First-principles data

Au5Ag (space group Cmmm), (010) surface, 12.4 Å film by SOGGA (remark: doubtful: it includes the strain energy of another functional's geometry) => surface energy 1.3 J/m2
Ga$_{6}$Te$_{5}$Se (space group Cm), isolated sheet, 2L by r2SCAN+D4 => cleavage energy 0.2 J/m2
Rb$_{4}$FrH$_{5}$ (space group Immm) by DFT-PBEsol => lowest optical phonon at the zone centre (negative if imaginary) 29.42 cm⁻¹
HfGaS (space group P4/nmm), neutral Ga-on-S antisite, 24-atom cell, from the pure elements by r2SCAN+SOC (remark: doubtful: it includes the strain energy of another functional's geometry) => defect formation energy 2.9 eV
Ir$_{5}$Cr (space group Cmmm), (010) surface, d$_{slab}$ = 11.4 Å by DFT-r2SCAN (remark: doubtful: it includes the strain energy of another functional's geometry) => surface energy 2.9 J/m2
Ga$_{4}$Ru$_{4}$CaSr$_{7}$ (space group R3m) by DFT-r2SCAN => density of states within about 0.4 eV of the Fermi level 0.649 states/eV per atom, energy of mixing from Sr2RuGa and Ca2RuGa in the R3m structure 0.585 meV/atom
Sr2CoCuP2 (space group P-6m2, hexagonal) by PBEsol+DMFT => largest lasting moment of a d shell in the paramagnet 0.980 μB, largest instantaneous moment of a d shell 1.615 μB, mass enhancement of the quasiparticles 2.281
Fe$_{6}$MgP$_{4}$ (space group P$\bar{6}$m2) by DFT-r2SCAN => density of states within about 0.4 eV of the Fermi level 0.863 states/eV per atom
Au4AgCu2Sn5 (space group P3m1), neutral Sn vacancy (site 2 of 5), 36-atom cell, from the pure elements by r2SCAN+D3(BJ) (remark: doubtful) => defect formation energy 1.2 eV
WNb$_{3}$HfC$_{5}$ (space group R3m), V$_{C}^{0}$ center (site 4 of 5), 40-atom simulation cell, with respect to the elemental phases by DFT-PBEsol => defect formation energy -0.3 eV
TiKS$_{2}$ (space group R3m), (11$\bar{2}$0) surface, d$_{slab}$ = 3.5 Å by DFT-r2SCAN => work function 3.0 eV
Al$_{6}$CoRu$_{3}$Fe$_{2}$ (space group Amm2) by DFT-r2SCAN => density of states within about 0.4 eV of the Fermi level 0.406 states/eV per atom, spin polarisation near the Fermi level -44.87 %, largest spin moment on one atom 2.343 μB, energy of mixing from Fe5CoAl6 and Ru5CoAl6 in the Cmmm structure -27.27 meV/atom
orthorhombic TlO$_{4}$Cl (space group Pnma), (001) surface, d$_{slab}$ = 11.2 Å by r2SCAN+rVV10 => ionization energy 7.6 eV
ZrSc$_{2}$N$_{3}$ (space group Immm) by SevenNet-l3i5 (machine-learned potential) => bulk modulus 208 GPa
CrTi$_{2}$Zr$_{2}$N$_{5}$ (space group I4/mmm), (110) surface, d$_{slab}$ = 4.4 Å by PBEsol+DMFT => largest lasting moment of a d shell in the paramagnet 3.851 μB, largest instantaneous moment of a d shell 3.993 μB
Y4AgIn (space group P4/mmm) by r2SCAN+SOC => density of states within about 0.4 eV of the Fermi level 1.141 states/eV per atom